Crystal	Space group	Case	Method	Remark	A_iso(¹⁷⁷Hf) [MHz]	Axial part (A∥ − A_iso)/2 of the ¹⁷⁷Hf hyperfine tensor [MHz]
monoclinic hafnium oxide	P2_1/c, #14	Ba(Hf)–H(i), charge 0, spin 1/2, about C1 symmetry, nucleus: Hf with 8 O at 2.04 to 2.88 Å, 2.15 Å from the atom with the most spin	HSE06 hybrid DFT	this charge is never the stable one; the isotropic part lacks core polarization	-9.99	-0.53